DFT results

Within DFT (r2SCAN), the orthorhombic Cu-Zn compound Cu2Zn3 (100) surface in Fdd2 (thickness t = 6.5 Å) (remark: doubtful: the cells may differ in a second way, such as a distortion that only some of them made, so their differences needn't come from the stated change) is found to have a mean nearest-neighbor separation of 2.444 Å, a film thickness (nucleus to nucleus) of 4.687 Å and a minimum interatomic distance of 2.421 Å.

orthorhombic In-Al compound In5Al in Fmmm was studied in hybrid DFT (HSE06), where its mean density of states in a window of roughly ±0.4 eV centred on EF equals 0.391 states/eV per atom.

Within MS1, the (101) facet of tetragonal vanadium molybdenum tantalum oxide (VMoTaO6) in P-421m (thickness t = 8.3 Å) is found to have an electron affinity of 4.5 eV.

Within DFT-PBEsol, Ga(Zn) (site 1 of 2) in triclinic Au-Zn-Bi compound Au10Zn2Bi in P-1 (1 in every 4 substituted) is found to have a length of lattice vector a of 5.461 Å, a b lattice parameter of 7.008 Å, a lattice constant c of 7.209 Å, an average distance from the dopant site to its 10 nearest neighbors of 2.718 Å and a volume change per atom of 0.308 %.

Within optB88-vdW, v(Te)^× (next to 3 Zr) in rhombohedral zirconium tantalum telluride (Zr3TaTe8) in R-3m (24 atoms per supercell) is found to have a mean density of states in a window of roughly ±0.4 eV centred on EF of 0.573 states/eV per atom.

Within DFT (LDA), the monoclinic KTiPSe5 (110) surface in C2/m (thickness t = 13.5 Å) is found to have an IP of 5.6 eV.

The (110) facet of monoclinic zinc zirconium fluoride (Zn2ZrF8) in C2/m (thickness t = 11.2 Å) was studied in DFT (r2SCAN), where its E_surf equals 0.9 J/m².

Within DFT-PBEsol, monoclinic scandium hafnium oxide (Sc3HfO) in Cm is found to have an aggregate shear-wave velocity VS of 2.995 km s⁻¹ and a Debye temperature from elastic constants of 376.5 K.

A neutral H interstitial in UV2O6 in P-31m (27-atom cell) was studied in DFT-PBEsol (remark: doubtful), where its mean density of states in a window of roughly ±0.4 eV centred on EF equals 0.711 states/eV per atom and its spin polarization near EF equals 90.17 %.

A neutral In vacancy (next to 12 Ag) in Ag10In3SnSb2 in Pm (32-atom cell, from the pure elements) was studied in DFT-PBEsol (remark: doubtful: a label or description may not fit the structure that was computed), where its defect formation energy equals 0.6 eV.

Within DFT-PBEsol, monoclinic zirconium titanium tantalum nitride (ZrTi2TaN4) in P2/m is found to have a mean density of states in a window of roughly ±0.4 eV centred on EF of 0.405 states/eV per atom.

orthorhombic Ti-Mn-Pt compound Ti5MnPt6 in Immm was studied in DFT-PBEsol, where its volume per atom equals 15 Å^3/atom.

cubic cobalt nickel zinc germanide (CoNiZnGe) in F-43m was studied in MACE-MPA-0 (machine-learned potential), where its polycrystalline shear modulus in the Voigt-Reuss-Hill approximation equals 37.93 GPa, its E_VRH equals 105.8 GPa, its C11 equals 186.6 GPa, its C12 equals 156.5 GPa, its C44 equals 69.19 GPa and its Voigt-Reuss-Hill Poisson ratio ν_VRH equals 0.394.

Ag(i)^× in rhombohedral NaAg2SbBr6 in R3 (30 atoms per supercell, pure elements as reference) was studied in r2SCAN+D3(BJ), where its defect formation energy equals 1.7 eV.

Au(Pt) in tetragonal Y-Pt-In compound Y4PtIn3 in P4/mmm (1 in every 4 substituted) was studied in PET-MAD-S 1.6 (machine-learned potential), where its substitution energy E_sub equals 0.8 eV.

Within DFT-PBEsol, monoclinic In5GaN2As4 in Cm is found to have a formation energy per atom of 0.0 eV/atom.